[PBEsol+DMFT] Mn₄PtPdNi₂ (Cmmm, #65), external pressure of 10 GPa: highest long-lived on-site d-electron moment in the paramagnetic (PM) phase = 2.863 μB, largest instantaneous d-shell moment m_inst = 3.212 μB